r²SCAN on r²SCAN+rVV10 geometries predicts that a surface Ir atom (bonded to 9 Ir, and to Cl of the adsorbate; level with the adsorbate-free surface's top heavy atom; one of 6 alike) beside the adsorbed product of the step MoO2Cl* → MoO2* + Cl* (earlier: MoO2Cl2 dissociates at its bond to Cl) on pristine Ir(111) (adsorbed at an areal density of 0.98/nm²) (remark: the product may have lower forms) has a Bader charge on Ir in the ground state of 0.08 e, a Bader charge of Ir with the core hole (hole charge included) of -0.08 e and a difference between the highest and lowest initial-state Ir 4f7/2 shifts of like atoms of 0.10 eV.